Calculated properties

harmonic transition-state theory on optB88-vdW//rev-vdW-DF2 run on the reaction CH3CH2OH* → CH3CHOH* + H* on Ru(0001) precovered with 0.6 cymene per nm², 1.59 nm² cell, cymene: p-cymene (remark: the same calculation in rev-vdW-DF2 missed its lab check on clean surfaces' barriers; any barrier to entering the layer is left out) finished: log10(sr) at 300 °C, with sr the reactive sticking coefficient without blocking by the layer = -2.9
harmonic transition-state theory on optB88-vdW//rev-vdW-DF2 run on the reaction HCOOH* → HCOO* + H* on Mo(110) precovered with 10.7 CO per nm², 1.12 nm² cell (remark: the same calculation in rev-vdW-DF2 missed its lab check on clean surfaces' barriers; any barrier to entering the layer is left out) finished: log10(sr) at 300 °C, with sr the reactive sticking coefficient without blocking by the layer = -5.0